DFT results

Formula, System, Functional, Remark, "Removal energy (at the easiest site found, with any ligands taken from the surface) [eV]"
29.8 O/nm² adsorbed on the initially bare 4H-SiC (11-20) surface, "removal of one surface atom as Si(g), 1.07 nm^2 surface supercell", r2SCAN+rVV10, "not checked against measurements; a rebuilt layer, which a real surface needn't reach; an upper bound", 12.15
"diamond(100)-(2×1), with one H on each dimer atom, after replacing 7.9 H per nm² by Br", "removal of one surface atom as CBr2(g), 1.01 nm^2 surface supercell", rev-vdW-DF2//r2SCAN+rVV10, not checked against measurements; an upper bound, 8.30
"Ge(100) 2×1 with both atoms of every dimer bearing one H, after 1.6 HCl per nm² have adsorbed", "removal of one surface atom as GeCl2(g), 1.28 nm^2 surface supercell", RPBE//r2SCAN+rVV10, "not checked against measurements; a rebuilt layer, which a real surface needn't reach; an upper bound", 2.06
restructured a-HfO2 with F after adsorption of 5.0 HF molecules per nm², "removal of one surface atom as HfF4(g), 1.20 nm^2 surface supercell", HSE06//r2SCAN+rVV10, "not checked against measurements; a rebuilt layer, which a real surface needn't reach; an upper bound; one patch of a glass that a learned potential made", 2.32
initially bare (100)-oriented MgO after a surface uptake of 11.4 × 10¹⁴ HBr/cm², "removal of one surface atom as MgBr2(g), 1.41 nm^2 surface supercell", HSE06//r2SCAN+rVV10, "not checked against measurements; a rebuilt layer, which a real surface needn't reach; an upper bound", 1.63
initially bare (110)-oriented GaAs after a surface uptake of 4.4 × 10¹⁴ HCl/cm², "removal of one surface atom as GaCl(g), 1.35 nm^2 surface supercell", RPBE//r2SCAN+rVV10, not checked against measurements; an upper bound, 1.99
S/ZrN(100) with 19.1 S atoms nm⁻² adsorbed on the originally clean surface, "removal of one surface atom as Zr(g), 0.84 nm^2 surface supercell", RPBE//r2SCAN+rVV10, "not checked against measurements; a rebuilt layer, which a real surface needn't reach; an upper bound; the slab may be too thin", 10.33
initially bare rutile SnO2(110) surface at HF coverage of 3.1 nm⁻², "removal of one surface atom as SnF4(g), 1.29 nm^2 surface supercell", rev-vdW-DF2//r2SCAN+rVV10, not checked against measurements; an upper bound; sensitive to the slab's thickness, 7.53
"initially bare InP(110), after adsorbing 2.7 Cl per nm²", "removal of one surface atom as PCl3(g), 1.47 nm² cell", r2SCAN+rVV10, "not checked against measurements; a rebuilt layer, which a real surface needn't reach; an upper bound", 4.35
"F adsorbed on clean Rh(111), coverage 16.1 nm⁻²", "removal of one surface atom as RhF3(g), 0.75 nm^2 surface supercell", r2SCAN+rVV10, "not checked against measurements; a rebuilt layer, which a real surface needn't reach; an upper bound; r2SCAN+rVV10's magnetism here may be an artefact", 4.04
"initially bare Au(100), after adsorbing 5.9 H per nm²", "removal of one surface atom as AuH(g), 1.34 nm² cell", r2SCAN+rVV10, not checked against measurements; an upper bound, 3.17
"HBr/a-InGaZnO4 (coverage 7.7 nm⁻², clean starting surface)", "removal of one surface atom as InBr3(g), 1.16 nm^2 surface supercell", RPBE//r2SCAN+rVV10, "not checked against measurements; a rebuilt layer, which a real surface needn't reach; an upper bound; one patch of a glass that a learned potential made", 0.31
"Br adsorbed on clean Ru(10-10), coverage 8.7 nm⁻²", "removal of one surface atom as Ru(g), 0.92 nm^2 surface supercell", RPBE//r2SCAN+rVV10, not checked against measurements; an upper bound; its electronic state is in doubt; r2SCAN+rVV10's magnetism here may be an artefact, 6.46
"GaN(10-10) terminated by one F per top Ga and one H per top N, with 1.0 N/nm² substituted by 3 F apiece", "removal of one surface atom as GaF3(g), 0.99 nm^2 surface supercell", RPBE//r2SCAN+rVV10, "not checked against measurements; a rebuilt layer, which a real surface needn't reach; an upper bound", 0.39
"O adsorbed on clean Ag(111), coverage 6.9 nm⁻²", "removal of one surface atom as AgO(g), 0.86 nm^2 surface supercell", rev-vdW-DF2//r2SCAN+rVV10, "not checked against measurements; a rebuilt layer, which a real surface needn't reach; an upper bound", 4.16
"initially bare Nb(110), after adsorbing 9.8 H per nm²", "removal of one surface atom as Nb(g), 0.92 nm² cell", rev-vdW-DF2//r2SCAN+rVV10, not checked against measurements; an upper bound, 8.90